Computed values

compound & case & functional & remark & result \\
\hline
CH$_3$-functionalized a-SiO$_2$ with 4.1 Si-CH$_3$ sites per nm² & C atom (in a molecule with no bond to the surface; bonded to 3 C) of intact adsorbed benzaldehyde, coverage 0.69 × 10¹⁴ cm⁻² & r²SCAN ΔSCF on r²SCAN+rVV10 geometries & its lab check passed, but had no case like this; one small patch, and a learned potential made the glass; at best metastable, as a reacted form is lower & C 1s binding energy (referenced to the vacuum level of the adsorbate-free surface, calibrated to one measured line) 289.72 eV \\
clean Rh(111) surface & C atom (in CH3; bonded to 3 H, and to 3 Rh of the surface) of reacted ZnMe2 (split into CH3Zn (on Rh) and CH3 (on Rh)), coverage 1.01 × 10¹⁴ cm⁻² & RPBE ΔSCF on r²SCAN+rVV10 geometries & its lab check passed, but had no case like this; other products may be lower & binding energy of the C 1s photoemission line (zero at the Fermi level, calibrated using one measured line) 284.10 eV \\
pristine (0001) facet of α-phase Al$_2$O$_3$ & C atom (in C2F3O2; bonded to 3 F and C) of reacted CF3COOH (split into C2F3O2 (on Al) and H (on O)), coverage 0.73 × 10¹⁴ cm⁻² & r²SCAN ΔSCF on r²SCAN+rVV10 geometries & its lab check passed, but had no case like this; other products may be lower; less sure, as electrons probably drifted into a level that the hole pulls down & C 1s binding energy (referenced to the vacuum level of the adsorbate-free surface, calibrated to one measured line) 298.04 eV \\
clean Ru(0001) surface & C atom (in CO; bonded to O, and to 3 Ru of the surface) of reacted tricarbonyl(1,3-cyclohexadiene)ruthenium (split into C8H8O2Ru (on Ru) and CO (on Ru)), coverage 0.99 × 10¹⁴ cm⁻² & r²SCAN ΔSCF on r²SCAN+rVV10 geometries & its lab check passed, but had no case like this; other products may be lower & binding energy of the C 1s photoemission line (zero at the Fermi level, calibrated using one measured line) 285.03 eV \\